Computed values

r2SCAN+rVV10 with HSE06 band edges predicts that Pca21 ZrO2(210) on P3121 GeO2(10-10) has a VBM of ZrO2 relative to GeO2 of 0.855 eV and a CBM of ZrO2 relative to GeO2 of 0.923 eV. r2SCAN+rVV10 with HSE06 band edges predicts that the GaSe(0001) [P6_3/mmc]/rhombohedral Al2O3(0001) heterojunction has a VBM of GaSe relative to Al2O3 of 1.81 eV and a CBM of GaSe relative to Al2O3 of -4.60 eV. r2SCAN+rVV10 with HSE06 band edges gives the cubic Cu2O(110)/tetragonal Ba3In2O6(001) heterojunction a VBM of Cu2O relative to Ba3In2O6 of 1.27 eV and a CBM of Cu2O relative to Ba3In2O6 of 1.11 eV. r2SCAN+rVV10 with HSE06 band edges gives the orthorhombic InSbS3(001)/monoclinic In6S7(001) heterojunction a VBM of InSbS3 relative to In6S7 of -1.77 eV and a CBM of InSbS3 relative to In6S7 of -0.319 eV. r2SCAN+rVV10 with HSE06 band edges predicts that the orthorhombic CsS(101)/cubic CdSe(110) heterojunction has a VBM of CsS relative to CdSe of 0.0646 eV and a CBM of CsS relative to CdSe of 1.38 eV. r2SCAN+rVV10 with HSE06 band edges gives R-3 MgPSe3(0001) on P63/mmc MoTe2(0001), fit 2 a VBM of MgPSe3 relative to MoTe2 of -1.53 eV and a CBM of MgPSe3 relative to MoTe2 of 0.265 eV. r2SCAN+rVV10 with HSE06 band edges gives the tetragonal Ca4Bi2O(001)/cubic Ge(111) heterojunction a VBM of Ca4Bi2O relative to Ge of -0.476 eV and a CBM of Ca4Bi2O relative to Ge of -0.224 eV. r2SCAN+rVV10 with HSE06 band edges predicts that the cubic InP(110)/tetragonal XeF2(101) heterojunction has a VBM of InP relative to XeF2 of 2.15 eV and a CBM of InP relative to XeF2 of -0.345 eV. r2SCAN+rVV10 with HSE06 band edges predicts that the hexagonal MoSe2(0001)/cubic CeO2(111) heterojunction has a VBM of MoSe2 relative to CeO2 of 1.79 eV and a CBM of MoSe2 relative to CeO2 of -0.284 eV. r2SCAN+rVV10 with HSE06 band edges gives Fdd2 Au2O3(110) on Pnma Sb2S3(101) a VBM of Au2O3 relative to Sb2S3 of -0.931 eV and a CBM of Au2O3 relative to Sb2S3 of -0.215 eV. r2SCAN+rVV10 with HSE06 band edges gives the cubic MgTe2(110)/tetragonal CuInS2(110) heterojunction a VBM of MgTe2 relative to CuInS2 of 0.279 eV and a CBM of MgTe2 relative to CuInS2 of 0.833 eV. r2SCAN+rVV10 with HSE06 band edges gives the tetragonal PrOBr(001)/rhombohedral BaTiO3(11-20) heterojunction (remark: 4f levels left out) a VBM of PrOBr relative to BaTiO3 of -0.831 eV and a CBM of PrOBr relative to BaTiO3 of 0.881 eV.